{"formula": "an O vacancy near the interface of amorphous La2O3 on amorphous HfO2", "case": "0.5 Å into the amorphous HfO2 from interface 1, at a site bonded to 2 Hf + 2 La", "xc": "r²SCAN", "remark": "one site in one model; a lower structure may be missing; the same calculation in HSE06 missed its lab check", "effective U for charge state +1 [eV]": 0.15}